DFT results

transition-state theory on r²SCAN+rVV10 gives the reaction Hf(NMe2)4 → Hf(NMe2)3* + NMe2* (Hf(NMe2)4 = tetrakis(dimethylamido)hafnium) at a full inhibitor layer of 1-octanethiol (bound by OctSH → C8H17S* + ½ H2; 5.7 per nm²) on clean (0001) facet of Ru (1.57 nm² cell, gas at 10 Pa) (remark: not checked against measurements; from a constrained structure, not a true saddle; with estimated vibrations) a log10 of the prefactor of the reaction from the adsorbed state in s⁻¹ at 250 °C of 8.6 and a base-10 logarithm of the unimolecular rate constant from the adsorbed state in s⁻¹ at 250 °C of -83.5.
transition-state theory on r²SCAN+rVV10 predicts that the reaction Ru(tmm)(CO)3 → Ru(tmm)(CO)2* + CO* (Ru(tmm)(CO)3 = tricarbonyl(trimethylenemethane)ruthenium) at a full inhibitor layer of (dimethylamino)trimethylsilane (bound by SiMe3(NMe2) → SiC5H14N* + ½ H2; 1.9 per nm²) on bare Cu(110) (1.08 nm² cell, gas at 10 Pa) (remark: not checked against measurements; from a constrained structure, not a true saddle; with estimated vibrations) has a log10 of the prefactor of the reaction from the adsorbed state in s⁻¹ at 250 °C of 12.5.
transition-state theory on r²SCAN+rVV10 predicts that the reaction [C2H3O2]* + MoO2(acac)2 → acac* + [C2H3O2]MoO2(acac)* (MoO2(acac)2 = bis(acetylacetonato)dioxomolybdenum) at a full inhibitor layer of acetic acid (bound by AcOH → C2H3O2* + ½ H2; 7.4 per nm²) on clean (110) facet of W (1.48 nm² cell, gas at 10 Pa) (remark: not checked against measurements; a surface atom is drawn up, over an unknown barrier; from a constrained structure, not a true saddle; with estimated vibrations) has a log10 of the prefactor of the reaction from the adsorbed state in s⁻¹ at 250 °C of 8.8 and a base-10 logarithm of the unimolecular rate constant from the adsorbed state in s⁻¹ at 250 °C of -56.8.
transition-state theory on r²SCAN+rVV10 gives the reaction Mo(cht)(CO)3 → Mo(cht)(CO)2* + CO* (Mo(cht)(CO)3 = tricarbonyl(cycloheptatriene)molybdenum) at a full inhibitor layer of 3-hexyne (bound by hexyne → C6H9* + ½ H2; 2.8 per nm²) on bare TiN(100) surface (1.78 nm² cell, gas at 10 Pa) (remark: not checked against measurements; from a constrained structure, not a true saddle; with estimated vibrations) a log10 of the prefactor of the reaction from the adsorbed state in s⁻¹ at 250 °C of 10.8 and a base-10 logarithm of the unimolecular rate constant from the adsorbed state in s⁻¹ at 250 °C of -6.2.
transition-state theory on r²SCAN+rVV10 gives the reaction O-H* + MoO2Cl2 → O-MoO2Cl* + HCl at a full inhibitor layer of butanethiol (bound by BuSH + OH* → C4H9S* + H2O; 3.8 per nm²) on m-HfO2(-111) with surface hydroxyls present as bridging OH (2.3 nm⁻²) and terminal OH (2.3 nm⁻²) (1.31 nm² cell, gas at 10 Pa) (remark: not checked against measurements; from a constrained structure, not a true saddle; the inhibitors move aside, over an unknown barrier; the products lie above the transition state; with estimated vibrations) a log10 of the prefactor of the reaction from the adsorbed state in s⁻¹ at 400 °C of 13.0 and a base-10 logarithm of the unimolecular rate constant from the adsorbed state in s⁻¹ at 400 °C of 2.9.